Simulation summary

When the reaction Si-Si + H2 → Si-H + H-Si of one molecule with one Si-Si bond in hydrogenated silicon-rich silicon nitride (SRN, a-SiN:H, H atomic fraction 13%) represented by Si₅₂N₅₆H₁₆ (at a representative 2.37 Å Si–Si bond, attacked Si coordinated by 1 H, 2 N and 1 Si, leaving Si by 2 N and 2 Si at 105°, 115° and 124° to the bond) is calculated with PBE0-D3(BJ) on r2SCAN+rVV10 geometries (remark: the same calculation in r2SCAN+rVV10 missed its lab check on reaction energies; the glass is a bond-switching model), the reaction energy ΔE referenced to the isolated molecule and the bare glass, negative if favorable is -0.32 eV.

When Al-N cleavage by HF(aq) in a model of AlN in alkali (cluster: [Al(OH)₃-NH₂]⁻) (extra explicit waters: 3, etchant: 1 M, path: new group binds to the metal first) is calculated with ωB97M-V/C-PCM//B3LYP-D4 (remark: this method missed its lab check; includes the metal's uptake of water; the metal may hold too few waters), the ΔGRC relative to isolated reactants (T = 25 °C) is -72.1 kJ mol⁻¹.

We ran r2SCAN+rVV10 on one Se atom on suspended 1H-WS₂ monolayer with a closest-spaced top–bottom pair of S vacancies (remark: r2SCAN+rVV10 missed the one such barrier measured; bonds of the sheet break open; assumes that the spin changes freely) and found that its energy barrier for passing through the sheet from the landing site is 4.31 eV.

When molecular O₂ at an interstitial site in a-In-Ga-O (In:Ga atomic ratio 3:1) (void-adjacent site where it sits as triplet O₂ in charge state 0, neither O bonded to a metal) is calculated with HSE06 (remark: a learned potential made the glass; not checked against measurements, and a related check on crystals missed; one site in one model), the effective U parameter (correlation energy) is 0.23 eV.

When the Li–Al complex (Liᵢ–Al_Si) in low quartz (silicon(IV) oxide) (charge +1, spin 1/2, about C1 symmetry, nucleus: O with 2 Si at 1.60 to 1.64 Å, 2.52 Å from the atom with the most spin) is calculated with HSE06 (remark: HSE06, which gave the structure, may spread the hole too far), the ¹⁷O Fermi contact term is -14.1 MHz, the uniaxial hyperfine constant b of the oxygen-17 nucleus (A∥ = a + 2b) is -16.6 MHz, the ¹⁷O CQ is -4.75 MHz, the asymmetry of the EFG tensor is 0.44, the site spin magnetisation (Voronoi-cell integration) is 0.091 electrons and the s-projected spin magnetization within the atom's PAW sphere is 0.002 electrons.

We ran PBEsol ΔSCF on HSE06 geometries on an O atom (bonded to 1 Ga at 1.96 Å and 3 Zn at 1.98 to 2.15 Å; 2.4 Å from the defect's centre; 4.3 Å into the amorphous InGaZn4O7 from the interface) at an O vacancy (charge 0; 2.0 Å into the amorphous InGaZn4O7 from the interface) in a stack of bilayer of a-HfO₂ on top of a-InGaZn₄O₇ (remark: atoms' shifts narrowly missed their lab check; one small model of the interface; includes a wider rearrangement of the stack; atoms move off their sites) and found that its O 1s core-level shift relative to the same atom in the defect-free structure is 0.21 eV, its initial-state term of ΔEB(O 1s) relative to the same atom in the defect-free model is 0.40 eV and its final-state contribution to the O 1s core-level shift relative to the same atom without the defect is -0.19 eV.

We ran LAK on r2SCAN geometries on an O atom (bonded to 3 Ga; 3.12 Å from the defect) at an O vacancy (charge 0; the missing O was bonded to 3 Ga; nearest metals Ga at 1.5 Å, Ga at 1.6 Å, Ga at 2.1 Å, Ga at 3.2 Å and Ga at 3.4 Å) in Ga₂O₃ in the amorphous phase (remark: such values missed their lab check; a learned potential made the glass) and found that its ¹⁷O quadrupolar coupling constant C_Q is 4.81 MHz.

When O₂ on a 2×2 GaAs(100) surface terminated in As dimers, one H per dimer (molecularly adsorbed at 0.78 per nm²) is calculated with RPBE-D3//r2SCAN+rVV10 (remark: not checked against measurements; a bond of the surface opens), the adsorption energy (negative if bound) is -0.92 eV.

When CH₃ adsorbed at Ru(101̄5) with 2.4 nm⁻² of pre-adsorbed Me-amd (1.69 nm² cell, Me-amd: N,N'-dimethylacetamidinate) is calculated with RPBE//rev-vdW-DF2 (remark: the same calculation in rev-vdW-DF2 missed its lab check on clean surfaces; the clean surface's cell may differ in width), the ΔΔE_ads vs. clean surface (positive = weaker binding) is 0.68 eV.

When H₃PO₄-mediated Si–O bond scission in the SiO₂ model cluster Si(OH)F₂-OSiH₃ in water (with 2 extra explicit water molecules and 1 M etchant, via an associative route) is calculated with ωB97M-V/SMD//B3LYP-D4 (remark: this method missed its lab check; the change with temperature is unreliable), the ΔG‡ at 80 °C (maximum rise in G from the reactants or any prior minimum) is 57.1 kJ mol⁻¹, the log10(k_Eyring/s⁻¹) per bond at 80 °C with 1 mol/L etchant is 4.4, the ΔG‡ at 160 °C (maximum rise in G from the reactants or any prior minimum) is 72.6 kJ mol⁻¹ and the log10(k_Eyring/s⁻¹) per bond at 160 °C with 1 mol/L etchant is 4.2.

When the gas-phase protolysis Ir(CH2CHCHCH2)Cp + N2H4 → Ir(CH2CHCHCH2)(NH2NH) + CpH is calculated with ωB97X-D3(BJ), the molar reaction entropy ΔrS at T = 298 K and p = 1 bar is 19.5 J/(mol K) and the zero-point vibrational energy contribution to the heat of reaction is -4.2 kJ mol⁻¹.

When the reaction SiBrI3* → SiI3* + Br* on Mo/Si-terminated tetragonal MoSi2(110) is calculated with harmonic transition-state theory on RPBE//rev-vdW-DF2 (remark: the barrier may be too low, as DFT didn't follow the whole path), the 200 °C forward rate constant, log10(k/s⁻¹) is 9.0, the 300 °C forward rate constant, log10(k/s⁻¹) is 9.6, the 400 °C forward rate constant, log10(k/s⁻¹) is 10.0, the log10 of the reverse rate coefficient in s⁻¹ per surface site at 300 °C, for unit coverages of the reacting species is 3.0 and the log10 of the reaction probability per incident gas molecule at 300 °C is 0.0.

When B on Ga's site next to interstitial N in wurtzite GaN (P63mc) (charge +3, Cs symmetry, local vibrational mode: the 12th highest of 13, in a phonon gap) is calculated with r2SCAN (remark: its lab check passed, but had no case like this), the Δω_harm (¹⁴N → ¹⁵N at the defect N) is -1.7 1/cm and the Δω_harm (¹¹B→¹⁰B at defect B) is 1.5 1/cm.

We ran PBEsol on CoFe (equiatomic cobalt-iron) (Pm3̄m) (stretched along [111], otherwise unconstrained) and found that its lowest phonon frequency at 12.5% tensile strain (small-supercell wavevectors, translational modes excluded, negative if imaginary) is 3.21 THz and its lowest phonon frequency at 17.5% tensile strain (small-supercell wavevectors, translational modes excluded, negative if imaginary) is 1.66 THz.

When Al migration by the vacancy mechanism in NiSi2 (Fm-3m) (on Si's site, paired with a vacancy of Si) is calculated with PBEsol on r2SCAN geometries (remark: not checked against measurements; an upper bound; activation energies built on it missed their lab check), the migration barrier in all three dimensions is 1.28 eV and the highest saddle-point energy for solute jumps, relative to the most stable solute–vacancy pair is 1.04 eV.

When vacancy-mediated Sn diffusion in NbSi₂ (niobium disilicide) (P6₂22) (at a Si lattice site with a paired Si vacancy, rich limits bounded by the pure elements or by spontaneously forming vacancies, no competing compounds included) is calculated with optB86b-vdW on r2SCAN geometries (remark: the same calculation in r2SCAN missed its lab check; diffusion in real samples may be far faster), the Nb-rich activation energy for diffusion via equilibrium vacancies is 2.14 eV and the Si-rich activation energy for diffusion via equilibrium vacancies is 2.94 eV.

We ran HSE06 on a Ta-for-Al substitution (TaAl) in Al₂AsSb (P4̄m2) (ordered alloy) (remark: a charge may not be stable) and found that its most positive stable charge state is 2 e.

When a Si atom (bonded to 1 H at 1.49 Å and 3 Si at 2.31 to 2.33 Å; bonded to the added H; 2.1 Å into the Si from the interface) at a Si vacancy with added H (charge 0; spin moment 1 μB; 3.0 Å into the Si from the interface) in a stack of model structure 3 for the SiO₂-on-Si(001) system is calculated with HSE06 ΔSCF (remark: atoms' shifts narrowly missed their lab check; one small model of the interface; the mean of any spin-split line; atoms move off their sites; the frozen core made Si's shifts 12% too large in test molecules), the Si 2p core-level shift relative to the same atom in the defect-free structure is -0.02 eV.

We ran r2SCAN on the Si–F complex (SiY–FO) in C-type yttrium sesquioxide (Y site (6 × O, 2.25–2.33 Å), q = +2) and found that its Bader charge on a single O atom at 1.8 Å from the defect centre is -1.59 e, its mean Bader charge per atom for 2 O atoms lying 1.9 Å from the defect center is -1.58 e, its Bader charge on a single Y atom at 2.6 Å from the defect centre is 2.22 e, its mean Bader charge per atom for 2 Y atoms lying 2.7 Å from the defect center is 2.21 e, its Bader charge on a single O atom at 3.2 Å from the defect centre is -1.59 e and its Bader charge on a single O atom at 3.4 Å from the defect centre is -1.46 e.

When a Ga vacancy near the interface of SiO₂ on polar Al₀.₂₅Ga₀.₇₅N (1.2 Å into the Al₀.₂₅Ga₀.₇₅N from interface 2 (N-face (0001̄) Al₀.₂₅Ga₀.₇₅N against SiO₂), site bonded to 4 N) is calculated with TASK (remark: one site in one model; a metastable level in HSE06; includes a wider rearrangement of the stack; not converged with the cell's size; the same calculation in HSE06 missed its lab check), the +1/0 trap level above the Al₀.₂₅Ga₀.₇₅N valence band edge is 1.37 eV.

We ran rev-vdW-DF2 on Al(C₂H₅)₃* → Al(C₂H₅)₂* + C₂H₅* on the (110) face of IrAl, Al/Ir-terminated, with 2.9 PF₃ nm⁻² preadsorbed (supercell area of 1.02 nm²) (remark: this method missed its lab check on clean surfaces' barriers; a bond is so stretched that an adsorbate may be little more than its pieces; an adsorbed state may be short-lived; it may split as it lands; the barrier may be far too high, as the path may not begin at the reactant's lowest pose; the saddle has no imaginary mode on a rigid slab) and found that its activation energy from the adsorbed reactant is 0.45 eV.

When an O atom (bonded to 2 In, 1 Ga and 1 Zn; 3.67 Å from the defect) at interstitial H (charge -1; as a hydroxyl; nearest metals Ga at 2.3 Å, Zn at 2.5 Å, In at 2.6 Å, Ga at 3.1 Å and In at 3.1 Å) in amorphous In-Ga-Zn oxide (In:Ga:Zn = 2:3:1) is calculated with r2SCAN (remark: not checked against measurements; a learned potential made the glass; metals trap two of the electrons, and in HSE06 such forms are almost never as stable as charge +1; includes a lasting rearrangement of the glass; without the cell's charged background, about 0.2 eV higher per unit of positive charge; with the core hole its sign may differ), the initial-state oxygen 1s core-electron binding energy minus its mean value in the film without defects is 0.40 eV and the O 1s binding energy shift in the initial-state approximation, relative to the same atom without the defect is -0.01 eV.

We ran BEEF-vdW on rev-vdW-DF2 geometries on an ordered monolayer of the phosphonic acid C7H9O3P (R-PO(OH)2 → RPO3H* + ½ H2, R = benzyl) on clean Al(111) (3.63 molecules/nm², 1 per cell) (remark: not checked against measurements) and found that its bare-surface work function Φ0 is 4.29 eV.

We ran RPBE on Cl diffusing along the Ir(111)/TiN(111) CSL interface (N termination) (near-coincidence 16:13 cell, rotated through 13.9°, TiN layer under 0.8% and 0.8% in-plane strain) (remark: the same calculation in r2SCAN missed its lab check; an idealized interface) and found that its Arrhenius activation energy for diffusion along [1̄01], including any point-defect formation term is 2.49 eV, its Arrhenius activation energy for diffusion along [12̄1], including any point-defect formation term is 2.49 eV, its activation energy difference relative to bulk diffusion, along the easiest direction is -0.49 eV and its Qgb,min − Q_bulk + E_seg is -4.17 eV.